Simulation summary

cubic Mn3Ga in Fm-3m, #225, +2% (111) biaxial strain by DFT (LDA) => mean atomic volume 11.4 Å3/atom
CB4Cl6O in R3m, #160, at 1.5 GPa by optB88-vdW (remark: without LO-TO splitting) => highest optical phonon frequency at Γ 2086 1/cm
BaAg2Pd in Cmcm by DFT-r2SCAN => a 4.525 Å, lattice parameter b 11.04 Å, c lattice constant 7.984 Å, D_calc 7.651 g/cc, average nearest-neighbour interatomic distance 2.831 Å, smallest first-neighbour distance of palladium 2.749 Å
CdOsBr6 in R-3 by DFT-PBEsol => reflectivity at 589 nm 22.45 %, real part of the complex refractive index at 589 nm 2.591, k (589 nm) 0.686, real part of the complex refractive index at 193 nm 1.907, k (193 nm) 1.159